Simulation summary

Ti3Ta2NbGeSi2 in Amm2; LDA+SOC (remark: doubtful: it includes the strain energy of another functional's geometry); Ti₃Nb₃GeSi₂–Ti₃Ta₃GeSi₂ mixing energy (P6̄2m endmembers as reference): 0.170 meV atom⁻¹